Calculated properties

rutile TiO2, Re substituting for Ti (Re_Ti), charge 0, spin 3/2, about D2h symmetry, nucleus: Ti with 6 O at 1.93 to 1.99 Å, 3.57 Å from the atom with the most spin, mean of 4 alike
functional: DFT-HSE06
remark: hardly checked against measurements for such a metal; the orbital term is left out, and may be large
axial ⁴⁷Ti hyperfine coupling b (A∥ = a + 2b): -0.23 MHz

Al1 N1, Ca substituting for Al next to Ti substituting for Al (Ca_Al–Ti_Al), charge -1, spin 1/2, about Cs symmetry, nucleus: Ti with 4 N at 1.90 to 2.05 Å, part of the defect and with the most spin
functional: DFT-HSE06
remark: transition-metal guests' couplings missed their lab check; the orbital term is left out, and may be large
axial ⁴⁷Ti hyperfine coupling b (A∥ = a + 2b): 15.9 MHz